Calculated properties

We ran r2SCAN+rVV10 on Cu substituting for Pd (8-fold site) in Ti3Pd4 in R-3 (1 in 16) and found that its density of states within about 0.4 eV of the Fermi level is 0.943 states/eV per atom. When Ir_Al[0] (next to 3 Al and 3 Ir) in Ca2Ir2Al3 in C2/m, #12 (periodic cell with 28 atoms) is calculated with hybrid DFT (HSE06), the density of states within about 0.4 eV of the Fermi level is 0.395 states/eV per atom. When Ga substituting for B (6-fold site) in Ru2B3 in P63/mmc (1 in 24) is calculated with optB86b-vdW, the density of states within about 0.4 eV of the Fermi level is 0.253 states/eV per atom. We ran DFT (PBEsol) on Sc substituting for Y in Y3Rh2NiIn3 in P31m (1 in 9) and found that its density of states within about 0.4 eV of the Fermi level is 0.648 states/eV per atom. We ran DFT (r2SCAN) on Co8Ge in I4/mmm, #139 and found that its density of states within about 0.4 eV of the Fermi level is 0.766 states/eV per atom, its spin polarisation near the Fermi level is -62.99 % and its largest spin moment on one atom is 1.867 μB. When Cd_Li in Li2BaMg2Si2 in R-3m, #166 (1-in-14 replacement) is calculated with DFT (PBEsol), the density of states within about 0.4 eV of the Fermi level is 0.192 states/eV per atom. We ran DFT (r2SCAN) on V_Mo[0] (next to 3 Mo, 3 Ta and 2 Ti) in Ti2TaMo3 in P3m1, #156 (periodic cell with 36 atoms) and found that its density of states within about 0.4 eV of the Fermi level is 1.018 states/eV per atom. When Y3SeS2 in P-3m1, #164 is calculated with MS-B86bl, the density of states within about 0.4 eV of the Fermi level is 0.469 states/eV per atom.